[PBE] Mg2Pb2Se3Te (P3m1, No. 156): average electron effective mass = 0.67 m_0
[AM05] ordered Hf0.75Zr0.25O2 (P-4m2, No. 115), +0.8% biaxial strain in the (100) plane: average electron effective mass = 0.96 m_0